binary-encounter-Bethe (BEB) theory on G0W0 levels//ωB97X-D3(BJ) gives gaseous SiMe(NCO) (name: (isocyanato)(methyl)silicon) (remark: not checked against measurements) an electron-impact ionization rate coefficient (Maxwellian electrons, kT = 2 eV) of 3.6e-16 m³/s, an electron-impact ionization rate coefficient (Maxwellian electrons, kT = 3 eV) of 2.6e-15 m³/s, an electron-impact ionization rate coefficient (Maxwellian electrons, kT = 5 eV) of 1.6e-14 m³/s and an electron-impact ionization rate coefficient (Maxwellian electrons, kT = 10 eV) of 7.8e-14 m³/s.
DD-PBE0 on HSE06 geometries predicts that a nearest-neighbor S_{N}–O_{N} pair in AlN (aluminum nitride) (charge +1, spin 1/2, about C1 symmetry, nucleus: O with 4 Al at 1.87 to 2.04 Å, part of the defect, 1.97 Å from the atom with the most spin) (remark: this charge is never the stable one) has an isotropic ¹⁷O hyperfine coupling a of -184 MHz, an axial ¹⁷O hyperfine coupling b (A∥ = a + 2b) of -10.7 MHz, a quadrupole coupling eQVzz/h of ¹⁷O of 1.15 MHz and a net spin on the atom (in its Voronoi cell) of 0.094 electrons.
r2SCAN on HSE06 geometries predicts that a nearest-neighbor F_{i}–Ge_{Zr} pair in m-zirconium dioxide (charge 0, spin 1/2, about C1 symmetry, nucleus: O with 3 Zr at 2.04 to 2.11 Å, 4.58 Å from the atom with the most spin) (remark: a lower, rearranged state exists) has a quadrupole coupling eQVzz/h of ¹⁷O of -0.68 MHz and a net spin on the atom (in its Voronoi cell) of 0.023 electrons.
DFT-r2SCAN predicts that an In atom (bonded to 5 O and 1 H; to 5 O without the defect; 1.95 Å from the defect) at interstitial H (charge -1; as H on metal; nearest metals Ga at 1.9 Å, In at 1.9 Å, Ga at 3.0 Å, Ga at 3.2 Å and Ga at 3.3 Å) in amorphous In-Ga-Zn-O (In:Ga:Zn = 2:3:1) (remark: not checked against measurements; a learned potential made the glass; usually not the lowest form at this charge; without the cell's charged background, about 0.2 eV higher per unit of positive charge; with the core hole its sign may differ) has an initial-state In 1s binding-energy shift (relative to its element's mean in the defect-free film) of -0.43 eV and an initial-state In 1s binding-energy shift (relative to the same atom without the defect) of -0.51 eV.
harmonic transition-state theory on RPBE//rev-vdW-DF2 predicts that the reaction SiCl4* → SiCl3* + Cl* on Si-terminated tetragonal WSi2(112) precovered with 7.2 N per nm² (1.24 nm² cell) (remark: the surface itself rearranges; the barrier may be too high, as the path starts above the reactants' lowest state; the saddle has no imaginary mode on a rigid slab; the layer rearranges into a higher form than its reference, and a lower one may exist; the reactant is unbound in this method, so this means little) has a log10 of the forward rate constant in s⁻¹ (200 °C) of -5.4, a log10 of the forward rate constant in s⁻¹ (300 °C) of -2.3 and a log10 of the forward rate constant in s⁻¹ (400 °C) of -0.1.
ωB97M(2) with measured sublimation enthalpies gives the reaction WCl6(g) + 3 CH3CH2OH(g) → W(s) + 3 CH3CHO(g) + 6 HCl(g) (remark: the same calculation in ωB97M-V missed its lab check) a reaction enthalpy at 298 K of 2.48 eV.
rev-vdW-DF2//r2SCAN+rVV10 gives the etch step H2O2(g) → H2O (near the surface, with no covalent bond to it) + O (on a further Ge and its neighbour Ge), with the surface's Ge-Ge and Ge-Ge parted (the first reaction of H2O2 near the Ge-Ge back bond of (*Ge)(*Si)(*SiH)GeH) on Si0.5Ge0.5(100)(2×1) with two H per dimer (one on each atom) (near the site: one Ge that starts bonded to Si at 2.38, Ge at 2.44, Ge at 2.44 and Ge at 2.46 Å, 1.22 nm² cell) (remark: not checked against measurements; one random arrangement of the alloy) an adsorption energy before reaction (negative if bound) of -0.27 eV and a reaction energy (from the separated reactants to the product) of -1.64 eV.
DLPNO-CCSD(T)/CBS//B3LYP-D4 plus ωB97M-V/SMD solvation gives silicon–carbon bond cleavage by HF under aqueous conditions for SiC or SiCO modeled as the cluster Si(OH)3-CH2SiH3 (3 further explicit waters, etchant at 1 mol/L, a second alternative to the lowest path found, direct path with no adduct) (remark: this method missed its lab check) a Gibbs energy barrier at 25 °C (largest rise from the reactants or any minimum reached first) of 179.1 kJ/mol.
G0W0@ωB97X-D3(BJ)//ωB97X-D3(BJ) predicts that gaseous Ga(OSiH3) (name: (siloxo)gallium) has a binding energy of occupied level 1 (counted from the highest, with levels of like energy grouped) of 10.0 eV.
DFT-HSE06 predicts that a near-interfacial V_Si center in a HfSiO4-on-Si(001) stack (in Si, 8.6 Å from interface 1 (upper Si(001) face in contact with HfSiO4), site coordinated by 4 Si) (remark: one site in one model) has a net spin moment (charge state 0) of 0.00 μB and a shortest distance across the vacancy, Si-Si (charge state 0) of 2.90 Å.
DFT-r2SCAN predicts that cation-codoped polar orthorhombic ZrO2 containing Si (3.12% of cation sites) and Ti (3.12% of cation sites) (fully relaxed, one Zr30SiTiO64 special quasirandom structure (SQS), single-domain, x_1 along the long axis and x_3 along P, with P referenced to fluorite) (remark: not checked against measurements; the polar phase is strongly distorted) has an elastic constant C11 of 268 GPa, an elastic constant C22 of 399 GPa, an elastic constant C33 of 402 GPa, an elastic constant C23 of 143 GPa, an elastic constant C13 of 99 GPa and an elastic constant C12 of 115 GPa.
PBEsol ΔSCF on r2SCAN+rVV10 geometries predicts that an F atom (bonded to Ga of the surface; F-surface Ga 1.77 Å) of reacted NF3 (split into FN (on As and Ga) and 2 × F (on Ga)) on bare, unpassivated (110) GaAs (at a coverage of 0.74/nm²) (remark: its lab check passed, but had no case like this; other products may be lower) has a core-level F 1s binding energy (from the vacuum level of the adsorbate-free surface, calibrated to one measured line) of 688.10 eV.
rev-vdW-DF2//r2SCAN+rVV10 gives the ligand transfer Cl* + CH3COOH → CH3COO* + HCl, which hands CH3COO to a top Mg atom (originally bonded to 5 Cl) on (10-14) facet of MgCl2 (1.56 nm² surface cell) (remark: r2SCAN+rVV10 missed its lab check on barriers) an activation barrier (from the adsorbed state) of 0.77 eV, a transition-state energy (relative to the separated reactants) of -0.27 eV, a reverse barrier (from the adsorbed products) of 0.01 eV and an overall barrier (largest rise from any state to a later one, desorption included) of 1.06 eV.
PBEsol ΔSCF on HSE06 geometries predicts that a Hf atom (bonded to 5 O at 1.94 to 2.12 Å; 2.4 Å from the defect's centre; 1.2 Å into the amorphous HfO2 from the interface) at an O vacancy (charge +2; 1.8 Å into the amorphous HfO2 from the interface) in a stack of a-HfO2/a-InGaZnO4 stack (remark: atoms' shifts narrowly missed their lab check; one small model of the interface; the frozen core made Hf's shifts 21% too large in test molecules) has a core-level Hf 4f binding-energy shift (relative to the same atom without the defect) of 0.51 eV, an initial-state part of the Hf 4f shift (relative to the same atom without the defect) of 0.48 eV and a final-state (screening) part of the Hf 4f shift (relative to the same atom without the defect) of 0.03 eV.
DFT-r2SCAN predicts that a free-standing 1.24 nm thick (111) film of TiSi2 (Fddd) (with a the shortest axis and c the longest, 20 atomic layers, both faces Si-terminated and cut 0.28 Å above the next Si layer, with 4.4 O atoms/nm² adsorbed in an ordered layer on the top face) (remark: partly reconstructed from the ideal cut) has a relaxed interlayer spacing (layers 1 and 2 from the top) of 0.108 Å, a relaxed interlayer spacing (layers 2 and 3 from the top) of 1.058 Å and a relaxed interlayer spacing (layers 3 and 4 from the top) of 0.302 Å.
r2SCAN with half a core hole predicts that an O atom (neighbours Zn at 1.96 Å (which has 4 O), In at 2.04 Å (5 O), In at 2.13 Å (6 O)) in amorphous In-Zn mixed oxide with a molar In-to-Zn ratio of 2:1 (defect-free, melt-quenched sample 6, broadened by 1 eV, energy scale aligned to the experimental peak of ZnO) (remark: such values missed their lab check; a learned potential made the glass) has an onset of the O K-edge absorption (where the cross-section reaches 0.25 Mb) of 531.44 eV, a centroid of the O K-edge absorption (over 528 to 548 eV) of 538.41 eV, a peak energy of the O K-edge absorption (1st of 3 peaks) of 533.5 eV, a peak energy of the O K-edge absorption (2nd of 3 peaks) of 537.3 eV and a peak energy of the O K-edge absorption (3rd of 3 peaks) of 545.6 eV.